DFT results

| Compound | Space group | Case | Theory | Remark | Result |
|---|---|---|---|---|---|
| rhombohedral BaTiO3 | #160 | Fe on the Ti site (Fe_{Ti}), 1/7 substitution | PBE | doubtful | net spin moment of the cell 3.998 μB; largest spin moment on one atom 3.106 μB |
| NbSi3C4 | P3m1 | V substituting for Nb, 1 in 4 | PBEsol | - | substitution energy -0.3 eV |